Computed values

r2SCAN predicts that Co₂In₄La₃ [P6̄, hexagonal] has a largest local spin moment inside an integration sphere of 1.81 μ_B.